| crystal | system | theory | distance from P to In (the 3rd nearest In among the neighbors of P and of its starting site) [Å] | stretching force constant between P and In (the 3rd nearest In among the neighbors of P and of its starting site) [eV/Å²] | distance from P to In (the 4th nearest In among the neighbors of P and of its starting site) [Å] | stretching force constant between P and In (the 4th nearest In among the neighbors of P and of its starting site) [eV/Å²] |
|---|---|---|---|---|---|---|
| cubic indium(III) oxide | P at the O position (PO), q = +3, off-site relaxation to a geometry resembling P_i + neighboring vacancy | HSE06 hybrid DFT | 3.47 | 0.7 | 3.82 | 0.5 |